Calculated properties

compound & space group & functional & calculated energy band gap [eV] \\
\hline
Mg3Ti4Al & P4/mmm & HISS & 0.00 \\